Relaxed structures from a DFT study of these cases:
- perovskite SrTiO3 with 1 Ca for Sr and 1 Hf for Ti in 8 formula units; one quasi-random cell, stress-free
- perovskite CaHfO3; stress-free

They can include metastable forms, forms that only their symmetry keeps from distorting, and reference structures, such as a clean host or a free molecule. Many lattices were held, and may come from another functional. Learned potentials proposed many of the starting structures, and made any amorphous part.

A crystal, started in the perovskite structure (1 Ca, 1 Hf, 24 O, 7 Sr and 7 Ti atoms), loosely relaxed in PBEsol with the lattice free:
40
Lattice="7.8267 -0.0083 0.0049 -0.0083 7.7955 0.0066 0.0049 0.0066 7.8305" pbc="T T T"
Sr 3.865 0.042 0.012
O 1.829 0.068 1.58
O 7.761 5.623 1.695
O 5.701 3.873 1.827
O 0.012 2.137 1.874
O 3.943 1.752 1.974
Ti 1.88 1.932 2.026
Ti 5.825 1.984 2
Hf 1.938 5.859 1.958
O 6.141 -0.003 2.123
Ti 5.897 5.908 2.051
O 3.98 6.04 2.143
O 2.16 3.833 2.226
O 1.848 1.63 3.874
O 5.926 2.073 3.898
Sr 7.82 3.879 3.933
O 6.084 5.707 3.901
Sr 3.893 0.048 3.983
Sr 3.997 3.898 3.952
O 1.67 6.19 3.951
Ca 7.734 0.065 4.069
O 1.929 3.888 5.558
O 3.927 5.833 5.636
O 5.895 0 5.67
O 3.922 1.965 5.788
O 7.825 1.896 5.863
Ti 1.932 2.007 5.918
Ti 5.85 1.959 5.897
Ti 1.888 5.907 5.878
Ti 5.807 5.876 5.932
O 5.893 3.89 5.985
O 2.003 0.004 6.105
O 7.823 5.869 6.058
O 2.16 5.582 7.742
Sr 7.734 0.033 7.825
O 5.84 1.799 7.797
O 1.998 2.227 7.765
Sr 3.95 3.87 7.831
Sr 7.78 3.871 7.787
O 5.674 6.012 7.792

A crystal, started in the perovskite structure (1 Ca, 1 Hf, 24 O, 7 Sr and 7 Ti atoms), relaxed in PBEsol with the lattice free:
40
Lattice="7.8264 0.0029 -0.0003 0.0029 7.8189 0.0034 -0.0003 0.0034 7.8148" pbc="T T T"
O 5.772 1.915 0.015
O 2.057 2.118 0.03
O 6.162 5.908 0.036
O 4 5.617 1.74
O 2.256 0.056 1.791
O 0.015 1.693 1.869
Ti 1.873 1.939 1.91
Ti 5.811 2.02 1.935
O 6.136 3.89 1.943
Ti 5.874 5.925 1.904
Hf 1.948 5.876 1.975
O 5.677 7.815 2.022
O 3.954 2.166 2.113
O 1.757 3.834 2.198
O 7.785 6.15 2.324
Sr 3.906 0.104 3.9
Ca 7.648 0.118 3.894
O 1.802 1.69 3.945
O 6.04 1.955 3.929
Sr 7.743 3.946 3.939
Sr 3.884 3.953 3.921
O 5.637 5.806 3.951
O 2.308 5.996 4
O 0.03 5.938 5.597
O 1.956 3.877 5.7
O 5.893 0.007 5.823
Ti 1.894 1.983 5.797
O 3.935 1.963 5.752
Ti 5.836 1.986 5.832
Ti 1.886 5.942 5.85
Ti 5.802 5.904 5.814
O 5.919 3.904 5.919
O 0.007 1.924 5.997
O 2.008 7.811 6.089
O 3.966 5.853 6.151
Sr 3.895 3.884 7.74
Sr 7.799 0.022 7.756
Sr 3.946 0.058 7.764
Sr 7.783 3.851 7.762
O 1.702 5.661 7.777

A crystal, started in the perovskite structure (1 Ca, 1 Hf, 24 O, 7 Sr and 7 Ti atoms), relaxed in r2SCAN+rVV10 with the lattice free:
40
Lattice="7.8347 0.0034 -0.0011 0.0034 7.8296 0.0042 -0.0011 0.0042 7.8243" pbc="T T T"
O 5.8 1.924 0.012
O 2.039 2.103 0.023
O 6.153 5.912 0.033
O 2.237 0.058 1.803
O 4 5.646 1.75
O 0.014 1.709 1.894
Ti 1.88 1.941 1.923
Ti 5.822 2.014 1.943
O 6.125 3.899 1.949
Ti 5.882 5.929 1.913
Hf 1.95 5.885 1.977
O 5.689 7.829 2.014
O 3.956 2.162 2.087
O 1.762 3.844 2.167
O 7.791 6.153 2.308
Sr 3.914 0.092 3.914
Ca 7.673 0.109 3.919
O 1.829 1.726 3.945
O 6.019 1.956 3.932
Sr 3.897 3.948 3.928
Sr 7.762 3.939 3.943
O 5.652 5.827 3.954
O 2.285 5.994 4
O 0.027 5.947 5.612
O 1.954 3.887 5.724
O 5.895 0.008 5.832
Ti 1.905 1.985 5.816
O 3.939 1.969 5.778
Ti 5.846 1.984 5.846
Ti 5.813 5.908 5.825
O 5.922 3.911 5.916
Ti 1.89 5.945 5.858
O 0.006 1.925 5.974
O 3.967 5.864 6.14
O 2.005 7.824 6.066
Sr 7.809 0.024 7.777
Sr 3.948 0.054 7.781
Sr 3.903 3.889 7.762
Sr 7.797 3.86 7.776
O 1.712 5.696 7.784

A crystal, started in the perovskite structure (1 Ca, 1 Hf, 24 O, 7 Sr and 7 Ti atoms), relaxed in LDA with the lattice free:
40
Lattice="7.7426 0.0079 -0.0046 0.0079 7.7494 0.0079 -0.0046 0.0079 7.731" pbc="T T T"
O 5.685 1.923 0.005
O 2.047 2.111 0.014
O 6.119 5.857 0.022
O 2.225 0.064 1.747
O 3.956 5.592 1.685
O 0.004 1.703 1.817
Ti 1.869 1.923 1.914
Ti 5.758 1.967 1.928
O 6.062 3.88 1.927
Ti 5.82 5.841 1.901
O 5.605 0.019 1.976
Hf 1.926 5.828 1.955
O 3.897 2.158 2.103
O 1.732 3.808 2.173
O 7.698 6.128 2.316
Sr 3.871 0.105 3.864
Ca 7.577 0.113 3.887
O 1.752 1.671 3.891
O 5.986 1.941 3.878
Sr 3.853 3.922 3.888
Sr 7.667 3.901 3.905
O 5.554 5.779 3.897
O 2.308 5.955 3.954
O 0.022 5.924 5.499
O 1.913 3.86 5.627
O 3.881 1.974 5.662
O 5.805 0.021 5.761
Ti 1.891 1.957 5.76
Ti 5.783 1.962 5.782
O 5.868 3.886 5.839
Ti 5.756 5.844 5.767
Ti 1.877 5.875 5.789
O -0.002 1.898 5.943
O 1.999 7.752 6.025
O 3.914 5.796 6.099
Sr 3.915 0.045 7.684
Sr 7.725 0.016 7.682
Sr 3.866 3.843 7.67
Sr 7.701 3.797 7.698
O 1.644 5.618 7.688
